DFT results

clean Al(111) surface after uptake of 7.3 Br atoms/nm², surface unit cell of 0.83 nm²; r²SCAN+rVV10 (remark: a rebuilt layer, which a real surface needn't reach; from a provisional projection); mean Br-Al ICOHP (added Br bonded to 2 Al) -3.63 eV; mean Br-Al bond order ICOBI (added Br bonded to 2 Al) 0.51